{"formula": "polar Pca2₁ phase of Hf0.5Zr0.5O2 with 6.25 cat.% Cr and compensating vacancies on 1.56% of O sites", "case": "stress-free, one quasi-random Hf15Zr15Cr2O63 cell", "xc": "r²SCAN", "orientationally averaged static dielectric constant, clamped cell": 23.1, "εaa(0) at fixed strain, a being the long axis": 20.0, "clamped static relative permittivity along b": 24.6, "static dielectric constant along the polar c axis at fixed strain": 24.6}
{"formula": "La-doped monoclinic Hf0.5Zr0.5O2 (P21/c) with La on 6.25% of cation sites and charge-compensating vacancies on 1.56% of O sites", "case": "stress-free, one quasi-random Hf15Zr15La2O63 cell", "xc": "HSE", "orientationally averaged static dielectric constant, clamped cell": 19.0, "smallest principal component of the clamped static dielectric tensor": 16.2, "median principal value of the static relative permittivity tensor, constant strain": 19.7, "highest principal component of the static clamped-strain permittivity": 21.1}
{"formula": "polar Pca2₁ phase of HfO2 with 18.8 cat.% Er and compensating vacancies on 4.69% of O sites", "case": "stress-free, one quasi-random Hf26Er6O61 cell", "xc": "r²SCAN", "remark": "the polar phase is strongly distorted; linear only in small fields", "orientationally averaged static dielectric constant, clamped cell": 24.8, "εaa(0) at fixed strain, a being the long axis": 21.0, "clamped static relative permittivity along b": 24.3, "static dielectric constant along the polar c axis at fixed strain": 29.1}
{"formula": "perovskite SrTiO3/SrSnO3 (001) superlattice", "case": "1 and 1 cation planes in turn, stress-free, space group P1, pseudocubic axes a ≤ b, single domain at 0 K and fixed strain", "xc": "DFT-LDA", "remark": "the same calculation in r2SCAN+rVV10 missed its lab check; a very soft mode makes the permittivity uncertain normal to the layers; functionals disagree on how polar it is; the cell is polar, so this may be a frozen ferroelectric's response; its symmetry isn't settled; omits the quantum motion that keeps real SrTiO3 non-polar", "directionally averaged static relative permittivity εr": 428, "zero-frequency relative permittivity along the layer normal": 31.9, "static dielectric constant ε0 in the a direction": 312, "static relative permittivity along the b axis": 940, "zero-frequency relative permittivity for E ∥ c": 31.6}